Simulation summary

Compound & Space group & System & Functional & Remark & Result \\
\hline
hydroxylated α-cristobalite SiO$_2$(101) (single silanols, 4.9 OH/nm²) & - & band of the Hf-Cl stretch of Cl bonded to Hf (2 modes per cell) at the reacting site after the step O-HfCl3* + H2O2 → O-HfCl2(OOH)* + HCl (earlier: HfCl4 binds at O-H and loses Cl as HCl), 1.6 nm² supercell & DFT (PBEsol) & such values missed their lab check in r2SCAN+rVV10; the product may have lower forms; less sure, as it couples to atoms that were held & intensity-weighted band centre (harmonic) 352 cm-1 \\
TiN(001)/a-Al$_2$O$_3$/TiN(001) stack with 5.2 extra O atoms per nm² & - & Ti atom (bonded to 5 N at 1.94 to 2.14 Å and 1 O at 2.17 Å; bonded to the added O; 2.2 Å into the electrode from the electrode's other outer plane) at O on N's site (4.3 Å into the electrode from the electrode's outer plane) in a stack & PBEsol ΔSCF on r2SCAN geometries & atoms' shifts narrowly missed their lab check; one small model of the interface; the stack has a lower, rebuilt form & XPS binding-energy shift of Ti 2p from the same atom's defect-free value 0.09 eV; initial-state contribution to the Ti 2p core-level shift relative to the same atom without the defect 0.14 eV; final-state component of the Ti 2p CLS vs. the same atom in the defect-free cell -0.05 eV \\
Al1 Ni3 & Pm$\bar{3}$m & ordered fcc (L1_2), tensile axis ∥ [111], σ$_{ij}$ = 0 except for the axial component & DFT (PBEsol) & past the first instability in PBEsol & net magnetic moment M per 4-atom cell at tensile strain ε = 12.5% 0.59 Bohr magnetons; net magnetic moment M per 4-atom cell at tensile strain ε = 15% 0.54 Bohr magnetons; net magnetic moment M per 4-atom cell at tensile strain ε = 17.5% 0.49 Bohr magnetons; net magnetic moment M per 4-atom cell at tensile strain ε = 20% 0.46 Bohr magnetons; net magnetic moment M per 4-atom cell at tensile strain ε = 22.5% 0.45 Bohr magnetons; net magnetic moment M per 4-atom cell at tensile strain ε = 25% 0.47 Bohr magnetons \\
reaction MoCp2* → Mo(Cp)* + (Cp)* on Mo(111) & - & - & harmonic transition-state theory on optB88-vdW//rev-vdW-DF2 & the same calculation in rev-vdW-DF2 missed its lab check on barriers; an adsorbate's ring lies on the surface, and has nearly left its metal & lg(k$_{fwd}$/s⁻¹) at 200 °C 8.0; lg(k$_{fwd}$/s⁻¹) at 300 °C 8.8; lg(k$_{fwd}$/s⁻¹) at 400 °C 9.5 \\
anatase TiO2 with 1 Zn for Ti and 1 interstitial Zn in 8 formula units & - & lowest arrangement found, stress-free, space group P1 & r2SCAN+rVV10 & not checked against measurements & shortest crystallographic axis length 3.812 Å; second-longest lattice constant 3.905 Å; maximum cell edge length, max(a, b, c) 9.423 Å; cell volume divided by the number of formula units 35.07 Å3; Δr$_{max}$ from ideal atomic positions 0.53 Å \\
wurtzite GaN & - & complex formed by gallium-site calcium and gallium-site manganese ($\mathrm{Ca_{Ga}}$–$\mathrm{Mn_{Ga}}$), charge 0, spin 3/2, about Cs symmetry, nucleus: Ga with 4 N at 1.93 to 1.95 Å, 3.23 Å from the atom with the most spin, mean of 2 alike & hybrid DFT (HSE06) & the isotropic part lacks core polarization & ⁶⁹Ga isotropic hyperfine coupling 19.8 MHz; ⁶⁹Ga anisotropic hyperfine parameter b (A∥ = a + 2b) 1.70 MHz \\
gaseous SiS & - & name: silicon monosulfide & G0W0@ωB97X-D3(BJ)//ωB97X-D3(BJ) & not checked against measurements & vertical ionization energy from occupied level 3 (counted from the HOMO, degenerate levels as one) 21.9 eV \\
a-InGaZnO$_4$ at a low density of 4.75 g/cm³ & - & O atom (neighbours Ga at 1.86 Å (which has 4 O), Ga at 1.87 Å (3 O), Ga at 1.94 Å (4 O); 3.0 Å from the defect) at an O vacancy with two H 3.0 Å away (charge +1; as H2; the missing O was bonded to 1 Ga and 2 Zn; the metals nearest to the vacant site are Ga at 1.8 Å, Zn at 2.6 Å, Zn at 2.8 Å, In at 3.1 Å and Ga at 3.7 Å) & DFT (r2SCAN) & not checked against measurements; a learned potential made the glass; the structure isn't a minimum in HSE06; this form is never the stable one in HSE06 & Fermi contact coupling A$_{iso}$ of ¹⁷O -44.9 MHz; ¹⁷O hyperfine coupling A$_{xx}$ (smallest-magnitude principal value) -33.2 MHz; principal ¹⁷O HFCC (middle in magnitude) -33.5 MHz; principal ¹⁷O hyperfine coupling constant of largest magnitude -68.0 MHz \\
amorphous form of In$_2$O$_3$ & - & O atom (bonded to 3 In at 2.08 to 2.17 Å), quenched structure 6, no defects & HSE06 on r2SCAN geometries & such values missed their lab check; a learned potential made the glass & electric quadrupole coupling constant C_Q of the O-17 nucleus 4.11 MHz \\
4H-SiC & P6$_3$mc & complex formed by silicon-site magnesium and silicon-site titanium ($\mathrm{Mg_{Si}}$–$\mathrm{Ti_{Si}}$), 4H polytype, charge -1, spin 1/2, on the quasi-cubic site of Si and the quasi-cubic site of Si, about C1 symmetry, nucleus: Si with 4 C at 1.85 to 1.89 Å, 1.85 Å from the atom with the most spin, mean of 2 alike & hybrid DFT (HSE06) & the isotropic part lacks core polarization & ²⁹Si Fermi contact term 28.4 MHz; silicon-29 dipolar hyperfine coupling constant (A∥ − A$_{iso}$)/2 0.52 MHz \\
Ge–O bond cleavage in GeH(SiH$_3$)$_2$-OH (a cluster model of SiGe) by F⁻ in aqueous solution & - & 3 additional explicit water molecules, 1 M etchant, associative mechanism & r2SCAN-D4/SMD//B3LYP-D4 & this method missed its lab check; the change with temperature is unreliable; rough, as its top isn't a saddle & log₁₀(k$_{TST}$/s⁻¹) per bond (80 °C, [etchant] = 1 M) -0.9 \\
oxygen vacancy with an added fluorine atom near the interface of Al$_2$O$_3$ deposited on GaN(0001) & - & a-Al$_2$O$_3$/GaN(0001) Ga-face, interface 1, 2.7 Å into the a-Al$_2$O$_3$ & HISS & one site in one model; includes a wider rearrangement of the stack; a lower structure may be missing; not checked against measurements & energy change upon passivation, with atoms supplied by or released as F$_2$ molecules and the Fermi energy at the center of the GaN bandgap (negative when exothermic) -3.46 eV; HF-based passivation reaction energy with 1/2 H$_2$ by-product (negative if exothermic), Fermi energy at mid-gap of GaN -0.42 eV \\
Mo₁ on 3% biaxially strained (tensile) monolayer WS$_2$ & - & - & r2SCAN+rVV10 & this method missed its lab check on metal adatoms; one such structure, met by chance & adsorption energy relative to the gas-phase atom after incorporation into or restructuring of the surface -1.987 eV \\
an α-In2Se3-type monolayer of AlGaSeTe2 (Te-Al-Se-Ga-Te from the bottom) & - & the polar form is the one with its fourfold metal below, in a form that is polar, but stacked as AbBaC, on its own relaxed lattice & DFT (r2SCAN) & not checked against measurements; the gap closes away from the polar form, so it's sensitive to the k-mesh; the polar form is unstable & energy measured from that of the polar configuration 8.74 meV per 5-atom cell \\
α-Al$_2$O$_3$(0001) (hydroxylated, bridging OH: 15.3 nm⁻²) & - & band of the O-H stretch of hydrogen-bonded OH bonded to two Al (the lower in wavenumber of 2 such; one mode per cell) at the reacting site before the step O-SiMe3* + Al2Me6 → O-Al2Me5* + SiMe4 (earlier: SiMe3(NMe2) binds at O-H and loses NMe2 as HNMe2), 1.4 nm² supercell & r2SCAN+rVV10 & not checked against measurements & IR band intensity per simulation cell (electric field along the surface normal) 0.1 km/mol \\
Mo(110)/w-Al$_{0.67}$Sc$_{0.33}$N(0001)/Mo(110) capacitor in short circuit & - & 8 cation planes thick, ordered alloy with zigzag chains of the rarer cation, bcc Mo strained to fit the film, abrupt single-domain model, with 1/3 N removed for each outermost cation at its top interface, polarized away from the top interface & r2SCAN+rVV10 & not checked against measurements & out-of-plane electric field E$_{film}$ (negative if opposed to the polarization P) 3.5 MV/cm \\
amorphous Al$_2$O$_3$ with an amorphous ZrO$_2$ overlayer & - & Zr atom (bonded to 5 O at 2.05 to 2.14 Å; 2.5 Å from the defect's centre; 0.9 Å into the amorphous ZrO2 from the interface) at an O vacancy (charge -1; spin moment 1 μB; 1.9 Å into the amorphous ZrO2 from the interface) in a stack & PBEsol ΔSCF on HSE06 geometries & atoms' shifts narrowly missed their lab check; one small model of the interface; the mean of any spin-split line; includes a move of the unpaired electrons, which photoemission may not show & Zr 3d CLS vs. mean BE inside defect-free a-ZrO$_2$ -1.66 eV \\
C1 Ta1 & Fm$\bar{3}$m & unsupported (110) film with a thickness of 0.47 nm, made, 3-atomic-layer film with current flowing along [001] at 300 K & RPBE on rescaled r2SCAN geometries & not checked against measurements & G$_{ball}$/W (ΔE$_F$ = -0.2 eV) 4.13 G₀/nm; G$_{ball}$/W (ΔE$_F$ = -0.1 eV) 3.74 G₀/nm; G$_{ball}$/W (ΔE$_F$ = +0.1 eV) 3.54 G₀/nm; G$_{ball}$/W (ΔE$_F$ = +0.2 eV) 3.53 G₀/nm \\
B2 Hf1 & P6/mmm & (0001) slab, AlB$_2$ structure, slab thickness 17.4 Å, relaxed in a 1×1 cell, interlayer spacing 1.74 Å at the cut, B and Hf terminations on opposite surfaces & DFT (r2SCAN) & r2SCAN probably overstates the clean faces' magnetism & vacuum work function (on the side cut with B outermost) 6.21 eV; vacuum work function (on the side cut with Hf outermost) 4.38 eV \\
aqueous Si–Ge oxidation reaction between H$_2$SO$_5$ and the SiH(OH)$_2$–GeH$_3$ molecular cluster model of SiGe & - & stepwise oxidation by 1 molar preassociated etchant with 3 added explicit waters & ωB97M-V/SMD//B3LYP-D4 & this method missed its lab check; in ωB97M-V/SMD it lies below a neighboring minimum, so is no barrier from that side & TS2 free energy referenced to the free reactants (H-transfer step, T = 25 °C) 40.1 kJ/mol \\
interstitial F in amorphous In-Ga-Zn oxide (In:Ga:Zn = 1:3:2) & - & mean over sites & r2SCAN + transition-state theory & a learned potential made the glass; not checked against measurements; a lower hop is often missed; one hop doesn't show how mobile it is & log₁₀(k/s⁻¹) for the lowest-barrier F hop to another site, q = -1, 100 °C -1.6; log₁₀(k/s⁻¹) for the lowest-barrier F hop to another site, q = -1, 250 °C 2.5; log₁₀(k/s⁻¹) for the lowest-barrier F hop to another site, q = -1, 400 °C 4.8 \\
Ge dangling-bond centre with two Ge and one Si neighbours near the interface of SiO$_2$ and relaxed Si$_{0.25}$Ge$_{0.75}$(001) & - & 0.5 Å into the Si0.25Ge0.75 from interface 2, total charge 0, reaction: Ge• + H2O → Ge-OH + H & LC-ωPBE & one path at one site in one model; the released atom ends up bonded, not free; an end point may not be fully relaxed; more than one step, with one saddle converged; not checked against measurements & E$_{TS}$ − E$_{IS}$ 2.01 eV \\
Al2 Cu1 & I4/mcm & vacancy-mediated migration of lanthanum, substituting for Al, as a complex with a vacant Al site & PBEsol on r2SCAN geometries & not checked against measurements & solute–vacancy binding enthalpy at 0 K (positive when the pair is bound) 1.72 eV \\
ordered Ga$_{0.5}$Al$_{0.5}$Sb & P$\bar{4}$m2 & silver interstitial defect ($\mathrm{Ag_{i}}$), chemically ordered alloy, elemental reservoirs (Δμ$_i$ = 0 for all species) & rev-vdW-DF2 with HSE06 band edges & a lower state may be missing; not checked against measurements & ΔH$_f$ (E$_F$ = E$_{VBM}$ + E$_g$/2) 1.29 eV; most stable charge state with the Fermi level at midgap 1 e \\